Computed values

Compound & Space group & Case & Theory & Theoretical bandgap [eV] \\
\hline
Cs2InCl5 & P4/mmm & -0.5% uniaxial strain along [100] & MN12-SX & 3.80 \\